Simulation summary

When the band of the bend of OH bonded to Si (mixed with the motion of the slab's own bonds; Si-O stretch of OH bonded to Si; the lower in wavenumber of 2 such; 2 modes per cell) at the reacting site before the step O-HfCl3* + O → O-HfOCl2* + Cl (earlier: HfCl4 binds at O-H and loses Cl as HCl) on OH-terminated α-cristobalite SiO2(101) with 4.9 single Si-OH groups per nm² (cell area 1.6 nm²) is calculated with rev-vdW-DF2 (remark: such values missed their lab check in r2SCAN+rVV10; less sure, as it couples to atoms that were held), the intensity-weighted ⟨ν̃_harm⟩ is 844 cm⁻¹.
We ran r2SCAN+rVV10 on the band of the rock of GeH3 bonded to Si (mixed with the rock of GeH3 bonded to Ge; motion of the slab's own bonds; 2 modes per cell) at the reacting site after the step Ge2H6(g) → GeH3* + GeH3* (at the two atoms of one dimer (bare Si and bare Ge)) on H/Si(001)-(2×1) (fully covered apart from the reacting sites) (cell area 2.4 nm²) (remark: the product may have lower forms) and found that its intensity-weighted ⟨ν̃_harm⟩ is 473 cm⁻¹ and its ν̃_harm with H replaced by ²H is 393 cm⁻¹.
When the Li–Si complex (Li_i–Si_As) in zinc-blende gallium arsenide in F-43m (charge 0, C3v symmetry, local vibrational mode: the highest of 4, shared by the defect's Si and Li) is calculated with RPBE at r2SCAN's lattice, the harmonic frequency calculated in the 64-atom host supercell with one k-point is 452 cm⁻¹.
When the band of the skeletal bend at C bonded to Mo and O (mixed with the skeletal bend at Mo bonded to five C and O; the 3rd highest in wavenumber of 4 such; one mode per cell) at the reacting site after the step Mo(CO)6 → Mo(CO)5* + CO on hydroxyl-terminated monoclinic HfO2(-111) with 2.3 terminal and 2.3 bridged OH per nm² (cell area 1.3 nm²) is calculated with r2SCAN+rVV10 (remark: such values missed their lab check in r2SCAN+rVV10; the product may have lower forms), the harmonic vibrational frequency is 393 cm⁻¹ and the ν̃_harm with H replaced by ²H is 391 cm⁻¹.
When the band of the Ga-O stretch of OH bonded to Ga and W (mixed with the antisymmetric W-F stretch of F bonded to W; Ga-F stretch of F bonded to Ga and W; one mode per cell) at the reacting site before the step O-H* + O-WF5* → (O)2WF4* + HF (earlier: WF6 binds at O-H and loses F as HF) on a-InGaZnO4 (6.9 OH/nm²) (cell area 1.2 nm²) is calculated with r2SCAN+rVV10 (remark: such values missed their lab check in r2SCAN+rVV10; one small patch, and a learned potential made the glass), the harmonic vibrational frequency is 588 cm⁻¹.
We ran DFT-PBEsol on the band of the bend of NH bonded to Al and Hf (mixed with the Al-N stretch of NH2 bonded to Al; the higher in wavenumber of 2 such; one mode per cell) at the reacting site after the step N-H* + N-Hf(NH2)3* → (N)2Hf(NH2)2* + NH3 (earlier: HfCl4 binds at N-H and loses Cl as HCl, then NH3 replaces the grafted group's Cl with NH2, releasing HCl (three times)) on saturated AlN(10-10) with one Al–NH2 bond per topmost Al and one N–H bond per topmost N (cell area 0.9 nm²) (remark: the product may have lower forms) and found that its harmonic vibrational frequency is 690 cm⁻¹.
When the band of the rock of CH2 bonded to C and N (mixed with the rock of CH3 bonded to C; rock of CH3 bonded to N; the higher in wavenumber of 2 such; one mode per cell) at the reacting site after the step N-Hf(NH2)(NEtMe)2* + NH3 → N-Hf(NH2)2(NEtMe)* + HNEtMe (earlier: Hf(NEtMe)4 binds at N-H and loses NEtMe as HNEtMe, then NH3 replaces the grafted group's NEtMe with NH2, releasing HNEtMe) on β-Si3N4(0001) with 6.0 NH2 and 6.0 NH per nm² (1.5 nm² cell) is calculated with rev-vdW-DF2 (remark: such values missed their lab check in r2SCAN+rVV10; the product may have lower forms), the harmonic vibrational frequency is 1133 cm⁻¹.
When the band of the rock of CH2 bonded to C and Ru (mixed with the rock of CH3 bonded to C; C-C stretch of CH3 bonded to C; the higher in wavenumber of 2 such; one mode per cell) at the reacting site after the step Ru(dmbd)(CO)3 → Ru(dmbd)(CO)2* + CO* (dmbd = 2,3-dimethylbutadiene) on clean (110) surface of tungsten (cell area 1.1 nm²) is calculated with r2SCAN+rVV10 (remark: such values missed their lab check in r2SCAN+rVV10; the product may have lower forms), the harmonic vibrational frequency is 1204 cm⁻¹.